1. TiTaFeCo [#216], (001) in-plane biaxial strain of -1%: r²SCAN magnetization M 0.46 μB/atom
2. IrCo3 [#44]: HSE06 magnetization M 1.69 μB/atom
3. MnCr2SiSe6 [R3], -1% biaxial strain in the (0001) plane: MS-PBEl magnetization M 1.10 μB/atom
4. Bi2RuFeO6 [#166]: AM05 magnetization M 0.60 μB/atom
5. LaCoNb2O7Br [#123]: HSEsol magnetization M 0.25 μB/atom
6. L12 VPd3, ↑↑↓↓ spin order: LDA magnetization M 0.00 μB/atom
7. HfTa2VO8 [C222], at 12 GPa: r²SCAN magnetization M 0.22 μB/atom
8. Pr2Zr2O5S2 [#139], (001)-plane biaxial strain: +3%, cell clamped out of plane: PBEsol magnetization M 0.36 μB/atom
9. LiUO3 [#167]: PBEsol+SOC magnetization M 0.15 μB/atom
10. BeAg2VSe4 [#82]: PBEsol magnetization M 0.12 μB/atom
11. BaCrV2O8 [#164], cell parameters taken from BaMoV2O8: r²SCAN magnetization M 0.17 μB/atom
12. LiCrSe2 [P-3m1]: WC magnetization M 0.75 μB/atom